Formula, System, Method, Remark, Result
substitutional Zn on an Hf site near the amorphous HfO2/amorphous In3GaZn2O8 interface, "0.9 Å into the amorphous HfO2 from interface 2, at a site bonded to 8 O, Fermi level at the VBM of amorphous In3GaZn2O8, against hcp Zn and hcp Hf", HSE06, one site in one model; includes a wider rearrangement of the stack; a hybrid's energy for a metal is a doubtful reference; not checked against measurements, E_f (q = +1) 8.22 eV; E_f (q = 0) 9.04 eV
Si on Ga's site near the interface of amorphous SiO2 on amorphous InGaZnO4, "6.2 Å into the amorphous InGaZnO4 from interface 2, at a site bonded to 5 O, Fermi level at the VBM of amorphous InGaZnO4, against Si and α-Ga", HSE06, one site in one model; not converged with the cell's size; a hybrid's energy for a metal is a doubtful reference; not checked against measurements, E_f (q = +1) -4.95 eV